## pristine AlN(10-10), reacted AlMe2(OiPr) (split into C4H10AlO (on Al and N) and CH3 (on Al)), coverage 0.59 per nm²
r²SCAN on r²SCAN+rVV10 geometries results
remark: other products may be lower
shift of the vacuum level by the adsorbate (relative to the adsorbate-free surface): -0.22 eV